At the r2SCAN-D4//ωB97X-D3(BJ) level, the gas-phase EI fragmentation pathway InClBr + e⁻ → InCl + Br⁺ + 2e⁻ (remark: not checked against measurements) shows an E_th (thermochemical, 0 K) of 13.42 eV. At the PBE0-D3(BJ)//ωB97X-D3(BJ) level, the gas-phase ion-pair formation e⁻ + SnH3(OMe) → SnH2(OMe)⁺ + H⁻ + e⁻ (remark: not checked against measurements) shows an E_th (thermochemical, 0 K) of 9.75 eV. At the ωB97M-V//ωB97X-D3(BJ) level, the gas-phase electron-impact dissociative ionization GaO + e⁻ → O⁺ + Ga + 2e⁻ (remark: not checked against measurements) shows an E_th (thermochemical, 0 K) of 17.81 eV. At the r2SCAN-D4//ωB97X-D3(BJ) level, the gas-phase dissociative electron attachment e⁻ + BH(NMe2) → B(NMe2) + H⁻ (remark: not checked against measurements) shows an E_th (thermochemical, 0 K) of 2.59 eV. According to PBE0-D3(BJ)//ωB97X-D3(BJ), the gas-phase dissociative ionization e⁻ + 1-C4H8 → CH3CH2CHCH⁺ (rearranged) + H + 2 e⁻ (parent molecule: 1-butene) has an E_th (thermochemical, 0 K) of 11.74 eV. According to ωB97M-V//ωB97X-D3(BJ), the gas-phase dissociative electron attachment e⁻ + SnF4(NHMe2) → SnF4⁻ + HNMe2 (remark: not checked against measurements) has an E_th (thermochemical, 0 K) of -1.03 eV. At the PBE0-D3(BJ)//ωB97X-D3(BJ) level, the gas-phase ion-pair formation e⁻ + Mo(MeCp)2 → Mo(MeCp)⁺ + MeCp⁻ + e⁻ (remark: not checked against measurements) shows an E_th (thermochemical, 0 K) of 9.39 eV. According to PBE0-D3(BJ)//ωB97X-D3(BJ), the reaction RuCl2Br(g) + e⁻ → RuCl2⁺(g) + Br⁻(g) + e⁻ (remark: not checked against measurements) has an E_th (thermochemical, 0 K) of 8.38 eV.